reaction GeH3-H + OH⁻ in water with N(CH3)4⁺, breaking the Ge-H bond, explicit solvation by 3 extra waters, 1 molar etchant in preassociated form, associative channel / ωB97M-V/C-PCM//B3LYP-D4 (remark: this method missed its lab check) / Gibbs energy of the reactant complex relative to the separated reactants (25 °C): 29.4 kJ/mol / Gibbs energy of the first intermediate relative to the separated reactants (adduct, 25 °C): 107.6 kJ/mol / Gibbs energy of the second intermediate relative to the separated reactants (with the bond broken and a new group on the center, 25 °C): 99.2 kJ/mol / Gibbs energy of the product complex relative to the separated reactants (25 °C): 9.7 kJ/mol